Sc2GeSiO7 (No. 8) ((001) biaxial strain, ε∥ = +1.6%, ε⊥ = 0) was studied in PBE (remark: doubtful: it includes the strain energy of another functional's geometry), where its strain-induced change in total energy equals -6.879 meV atom⁻¹.
Within SevenNet-l3i5 (machine-learned potential), matlockite (PbFCl) (P4/nmm) (-1.5% biaxial strain in the (001) plane) is found to have a strain-induced change in total energy of 1.713 meV atom⁻¹ and an average in-plane normal stress (+ tensile, − compressive) of -0.877 GPa.
Within PBE, Cu2NF (No. 115) ((001) in-plane biaxial strain of +3%) (remark: doubtful) is found to have a strain-induced change in total energy of 8.946 meV atom⁻¹.
Within MEAM (force field), Fe3Co2Ni (No. 10) ((100) in-plane biaxial strain of +1%) is found to have a strain-induced change in total energy of 2.594 meV atom⁻¹ and an average in-plane normal stress (+ tensile, − compressive) of 3.505 GPa.
Within PBE, chalcopyrite LiInTe2 (I-42d) (+4.5% biaxial strain in the (001) plane) is found to have a strain-induced change in total energy of 9.601 meV atom⁻¹ and an average in-plane normal stress (+ tensile, − compressive) of 1.008 GPa.
InGaSTe (Pm) (+1.6% biaxial strain in the (001) plane) was studied in PBE, where its strain-induced change in total energy equals 1.547 meV atom⁻¹ and its average in-plane normal stress (+ tensile, − compressive) equals 0.592 GPa.
Ca3GeS (No. 74) (-4.5% axial strain along [010] at fixed cross-section) was studied in PET-OMat-S+D3(BJ) (machine-learned potential), where its strain-induced change in total energy equals 12.09 meV atom⁻¹ and its uniaxial stress σ (positive in tension) equals -3.094 GPa.
Within PBE, a 2D sheet of TiSnSSe3 (uniaxial ε = +1% along the shortest lattice translation) is found to have a strain-induced change in total energy of 0.735 meV atom⁻¹ and an in-plane uniaxial stress (+ tensile, − compressive) of 0.594 N/m.
Within PBEsol+D3, Al3SbAs2 (No. 156) ((0001) in-plane biaxial strain of -4.5%) is found to have a strain-induced change in total energy of 47.73 meV atom⁻¹ and an average in-plane normal stress (+ tensile, − compressive) of -7.210 GPa.
SiC (No. 119) ((001) biaxial strain, ε∥ = +2%, ε⊥ = 0) was studied in PBEsol (remark: doubtful), where its strain-induced change in total energy equals 9.729 meV atom⁻¹.
MoTiTe4 (No. 123) ((001) in-plane biaxial strain of +1.5%) was studied in SevenNet-0 (machine-learned potential), where its strain-induced change in total energy equals 4.851 meV atom⁻¹ and its average in-plane normal stress (+ tensile, − compressive) equals 1.957 GPa.
Within r²SCAN, a 2D sheet of MgSnS2 (uniaxial ε = +2% along the shortest lattice translation) is found to have a strain-induced change in total energy of 1.504 meV atom⁻¹ and an in-plane uniaxial stress (+ tensile, − compressive) of 0.699 N/m.